Calculated properties

According to optB88-vdW//rev-vdW-DF2, Al(CH3CH(CH2)CH3)2(Me-amd) adsorbed on Al/Cu-terminated η2-CuAl(001) (axes b < c < a) (Me-amd: N,N'-dimethylacetamidinate) (remark: the same calculation in rev-vdW-DF2 missed its lab check; some starts fell apart, so it may be short-lived) has a surface binding energy of the adsorbate, Eb (negative if bound) of -2.27 eV and a ΔEf [Al(s), CH4(g), NH3(g), H2(g) reference] of 5.83 eV.
At the RPBE//rev-vdW-DF2 level, Al(C2H5)3 adsorbed on Al-terminated θ-CuAl2(001) precovered with 1.1 iPr-amd per nm² (1.83 nm² cell, iPr-amd: N,N'-diisopropylacetamidinate) (remark: the same calculation in rev-vdW-DF2 missed its lab check on clean surfaces; the surface itself rearranges; the layer rearranges into a higher form than its reference, and a lower one may exist) shows a surface binding energy of the adsorbate, Eb (negative if bound) of 0.73 eV.
According to RPBE//rev-vdW-DF2, O3 adsorbed on Rh(111) already carrying 9.9 CO adsorbates per square nanometre (A = 1.01 nm²) (remark: the same calculation in rev-vdW-DF2 missed its lab check on clean surfaces; it may split as it lands) has a surface binding energy of the adsorbate, Eb (negative if bound) of -0.68 eV.
According to RPBE-D3//r2SCAN+rVV10, C2H4/GaN(0001) with NH2 and NH3 on the top-layer Ga atoms in a 3:1 ratio (molecular adsorbate, areal density 0.95 nm⁻²) (remark: not checked against measurements; the slab has an unscreened polarization field) has an adsorption energy, negative when adsorption is favourable of -0.22 eV.
According to rev-vdW-DF2//r2SCAN+rVV10, HCOOH on the bare InP(110) surface (molecular adsorbate, areal density 0.68 nm⁻²) (remark: the same calculation in r2SCAN+rVV10 missed its lab check) has an adsorption energy, negative when adsorption is favourable of -0.80 eV.
According to r2SCAN+rVV10//rev-vdW-DF2, Al(CH3)3 adsorbed on Cl-precovered Mo(321) with 7.2 Cl atoms per nm² (A = 1.11 nm²) (remark: the same calculation in rev-vdW-DF2 missed its lab check on clean surfaces; an adsorbed state may be short-lived) has a surface binding energy of the adsorbate, Eb (negative if bound) of -0.92 eV and a ΔΔE_ads vs. clean surface (positive = weaker binding) of 1.92 eV.
According to r2SCAN+rVV10, Pt(MeCp)Me3 adsorbed on amorphous InGaZnO4 with 6.9 OH per nm² (molecular adsorbate, areal density 0.86 nm⁻²) (remark: not checked against measurements; partly dissociated, with a bond stretched by over 18%; one small patch, and a learned potential made the glass; the surface is metastable, as it has a lower form; a bond of the surface opens) has an adsorption energy, negative when adsorption is favourable of -1.09 eV.
At the r2SCAN+rVV10 level, CH4 on bare beta-Si3N4(10-10) (molecular adsorbate, areal density 0.76 nm⁻²) (remark: not checked against measurements) shows an adsorption energy, negative when adsorption is favourable of -0.26 eV.
At the r2SCAN+rVV10//rev-vdW-DF2 level, CH3 on Ir(111) + 2.5 Me-amd/nm² precoverage (1.61 nm² cell, Me-amd: N,N'-dimethylacetamidinate) (remark: the same calculation in rev-vdW-DF2 missed its lab check on clean surfaces) shows a surface binding energy of the adsorbate, Eb (negative if bound) of -2.11 eV.
At the optB88-vdW//rev-vdW-DF2 level, Sc(Me-amd)Cp2 adsorbed on Al/Sc-terminated Al3Sc(111) precovered with 6.9 CH3 per nm² (2.03 nm² cell, Me-amd: N,N'-dimethylacetamidinate) (remark: the same calculation in rev-vdW-DF2 missed its lab check on clean surfaces) shows a surface binding energy of the adsorbate, Eb (negative if bound) of -0.94 eV.
According to rev-vdW-DF2, O3 adsorbed on Ru(10-15) precovered with 8.9 O per nm² (1.35 nm² cell) (remark: this method missed its lab check on clean surfaces; an adsorbed state may be short-lived; it may split as it lands; the search may have missed a lower arrangement of the layer) has a surface binding energy of the adsorbate, Eb (negative if bound) of -2.57 eV and a ΔΔE_ads vs. clean surface (positive = weaker binding) of 1.43 eV.
According to RPBE//rev-vdW-DF2, CpH* on RuAl(110) (Al/Ru termination) (remark: the same calculation in rev-vdW-DF2 missed its lab check) has a surface binding energy of the adsorbate, Eb (negative if bound) of -0.83 eV and an energy of formation from CH4(g) and H2(g) of 5.67 eV.
At the rev-vdW-DF2//r2SCAN+rVV10 level, RuCp2 adsorbed on bare anatase TiO2(001) (molecular adsorbate, areal density 0.78 nm⁻²) (remark: not checked against measurements; the real surface's reconstruction is left out; the surface is metastable, as it has a lower form; a bond of the surface opens) shows an adsorption energy, negative when adsorption is favourable of -0.63 eV.
At the HSE06-D3//r2SCAN+rVV10 level, hexafluoroacetylacetone (enol) adsorbed on a free monolayer of WSe2 (coverage 0.66 per nm², intact) (remark: not checked against measurements) shows an adsorption energy, negative when adsorption is favourable of -0.68 eV.
At the rev-vdW-DF2 level, SiH4 adsorbed at 4.0 N(CH3)2 nm⁻² precoverage on the Si-terminated tetragonal WSi2(112) surface (A = 1.24 nm²) (remark: this method missed its lab check on clean surfaces) shows a surface binding energy of the adsorbate, Eb (negative if bound) of -0.24 eV and a ΔΔE_ads vs. clean surface (positive = weaker binding) of -0.01 eV.
At the r2SCAN+rVV10 level, InMe3 adsorbed on bare monoclinic WO3(001) (molecular adsorbate, areal density 0.92 nm⁻²) (remark: not checked against measurements; partly dissociated, with a bond stretched by over 18%; at best metastable, as a reacted form is lower in r2SCAN+rVV10) shows an adsorption energy, negative when adsorption is favourable of -1.09 eV.